First-principles data

Compound & System & Functional & Remark & ¹⁷O quadrupole coupling C_Q (eQV_zz/h) [MHz] \\
\hline
InGaZnO$_{4}$ in a low-density amorphous state at 4.75 g/cm³ & O atom (bonded to 2 In and 1 Ga; 3.14 Å from the defect) at interstitial H (charge -1; as a hydroxyl; nearest metals Ga at 2.6 Å, In at 2.9 Å, In at 3.0 Å, Ga at 3.8 Å and Zn at 3.8 Å) & HSE06 on r2SCAN geometries & such values missed their lab check; a learned potential made the glass; metals trap two of the electrons, and in HSE06 such forms are almost never as stable as charge +1 & 5.98 \\